First-principles data

crystal; symmetry; case; method; remark; energy measured from that of the C222 ordering with an unlike-pair fraction of 67% [meV/atom]
SnSi₂O₆; C222; P2 atomic arrangement with 33% mixed pairs; rigid-ion Morse (force field); doubtful: a label or description may not fit the structure that was computed; 30.70